Simulation summary

CrSe3 (P2_1/m) / r²SCAN+rVV10 / cell volume per atom: 23 Å^3/atom
Cr3FeCo4 (I4/mmm) / DFT-r2SCAN / cell volume per atom: 12 Å^3/atom
In2(TeO3)3 (Pnma) / DFT-r2SCAN / cell volume per atom: 15 Å^3/atom
SrPa2S6 (P-31m) / r²SCAN+rVV10 / cell volume per atom: 28 Å^3/atom
Cs4Ce3NdS8 (R-3m) / r²SCAN+rVV10 / cell volume per atom: 31 Å^3/atom
PdAg4Zn5 (P4/mmm) / DFT-r2SCAN / cell volume per atom: 15 Å^3/atom
Cs3(SeO4)F (I4/mcm) / DFT-r2SCAN / cell volume per atom: 22 Å^3/atom
RbKHgO2 (I4mm) / DFT-r2SCAN / cell volume per atom: 23 Å^3/atom
CuAu2F12 (C2/c) / DFT-r2SCAN / cell volume per atom: 13 Å^3/atom
AuNp(PO4)2 (P-1) / r²SCAN+U / cell volume per atom: 17 Å^3/atom
K3Na3PbCl8 (R-3m) / r²SCAN+rVV10 / cell volume per atom: 28 Å^3/atom
K4ScPu3O12 (I4/m) / r²SCAN+U / cell volume per atom: 15 Å^3/atom
MnNbS4 (P2/m) / r²SCAN+rVV10 / cell volume per atom: 20 Å^3/atom
Ba3CeS7 (Imm2) / r²SCAN+rVV10 / cell volume per atom: 28 Å^3/atom
Mg8GaAl2 (Immm) / DFT-r2SCAN / cell volume per atom: 21 Å^3/atom
ScWO4 (Cmmm) / r²SCAN+U / cell volume per atom: 12 Å^3/atom